| Compound | Space group | System | Method | Remark | Result |
|---|---|---|---|---|---|
| MgCdHgS3 | - | (010) film, about 8 Å thick ({100} on the underlying tetragonal axes), with Te for the outermost S | HSE06 hybrid DFT | - | calculated band gap E<sub>g</sub> 1.58 eV |
| Ca<sub>2</sub>TiO<sub>4</sub> | Fddd, #70 | neutral Ca interstitial (Ca<sub>i</sub>), 28-atom cell | HSE06 hybrid DFT | - | calculated largest E<sub>g</sub> near the Fermi energy 3.716 eV; calculated HOMO-LUMO gap 1.258 eV |
| CsRbGeCl<sub>3</sub>Br | Amm2, #38 | - | DFT (PBEsol) | doubtful: the cell and its end members may not have kept one structure | mixing enthalpy with respect to I4mm Cs<sub>2</sub>GeCl<sub>3</sub>Br and I4mm Rb<sub>2</sub>GeCl<sub>3</sub>Br 1.494 meV per atom |
| CaMg<sub>6</sub>In<sub>4</sub> | P-6m2, #187 | neutral In monovacancy (V<sub>In</sub>) (6-fold site), 33-atom cell | SCAN+rVV10 | - | electronic density of states near the Fermi level (within about 0.4 eV) 0.356 states/eV per atom |
| SrSn5 | Immm | (010) surface, 13.9 Å film | TASK | doubtful: the k-mesh, or the interpolation on it, may be too coarse | work function φ 3.59 eV |
| La5Co2Te | Fmmm | - | r2SCAN meta-GGA | - | electronic density of states near the Fermi level (within about 0.4 eV) 0.927 states/eV per atom |
| CoMg<sub>4</sub> | Pm-3m, #221 | - | PET-OMat-S (machine-learned potential) | - | heat of formation 0.30 eV per atom |
| SrZn<sub>4</sub>Ge<sub>3</sub> | P4/mmm, #123 | - | r2SCAN meta-GGA | - | heat of formation -0.24 eV per atom |